DFT results

With r²SCAN, from the optical spectrum, we obtain for Nb2Se [C2/m, No. 12] a Drude plasma energy ħω_p of 2.45 eV.

With r²SCAN+D4, we obtain for IBr [Cmcm, No. 63] an ε_s of 16.3.

With r2SCAN, we obtain for L12 ZrIr3 [Pm-3m] a ρ of 17.92 g/cc, a decomposition energy (negative if stable) of -129 meV/atom, a cohesion energy of 7.57 eV per atom and a N(E_F) of 0.63 per eV per atom.

Calculations on K2HgSiS4 [I-4, No. 82] with PBE yield a ΔH_f of -0.86 eV per atom.

With r2SCAN, we obtain for Sr5Ge3 [I4/mcm] a magnetic moment per atom of 0.00 μB/atom.

Calculations on NaBeBN2 [Ima2, No. 46] with HSE06 yield a calculated VBM–CBM gap of 4.16 eV.

With r²SCAN+rVV10, we obtain for SbSeI [Pnma, No. 62] a frequency of the softest optical mode at the Brillouin-zone center of 25 cm^-1 and a highest Γ-point phonon frequency including LO–TO splitting of 223 cm^-1.

With r2SCAN, we obtain for Ag3NbS4 [P-43m, No. 215] a magnetic moment per atom of 0.00 μB/atom.